Calculated properties

| Formula | Symmetry | System | Functional | Volume per atom [Å³/atom] |
|---|---|---|---|---|
| monoclinic ordered PtTe$_{0.5}$Se$_{1.5}$ | P2/m | +2% (001) biaxial strain | PBE+D3(BJ) | 21.2 |